Calculated properties

magnesium at the coincidence-lattice interface between the (110) face of Mo and the (001) face of TiN, energetically preferred site, 0.84 nm² of interface per solute atom, 12:10 surface cells matched at 26.2°, mismatch strain of -1.9% and -4.1% taken up by TiN by r2SCAN (remark: an idealized interface, with no sites tried inside the TiN) → shortest Mg-N distance from the solute 2.15 Å, shortest Mg-Mo distance from the solute 2.74 Å, shortest Mg-Ti distance from the solute 2.80 Å, Bader charge of the Mg solute 1.54 e, Voronoi volume of the Mg solute 18.0 Å³